With DFT-r2SCAN, we obtain for vacancy-mediated migration of Rh in trimolybdenum silicide (space group Pm-3n) (replacing molybdenum, with a molybdenum-site vacancy as its partner) (remark: this method missed its lab check; an upper bound) an activation energy of diffusion at a fixed vacancy concentration of 2.21 eV.